Simulation summary

TaV3Re4 (space group Im-3m) by r²SCAN -> E$_{f}$ -0.41 eV atom⁻¹